According to RPBE//rev-vdW-DF2, the reaction TiCpCl3* → TiCpCl2* + Cl* on Si-terminated C54-TiSi2(111) precovered with 3.7 N(CH3)2 per nm² (simulation cell of 1.36 nm² in the surface plane) (remark: the layer rearranges into a higher form than its reference, and a lower one may exist; the reactant is unbound in this method, so this means little) has a transition-state energy relative to the adsorbed reactant of 1.41 eV.
At the RPBE//rev-vdW-DF2 level, the reaction cyclo[CH(SiCl)CHCHCHCH]* → (Cp)* + SiCl* on Sc/Si-terminated ScSi(010) (axes c < a < b) (remark: the path may rise further; only an estimate, as no saddle converged) shows a transition-state energy relative to the adsorbed reactant of 0.58 eV.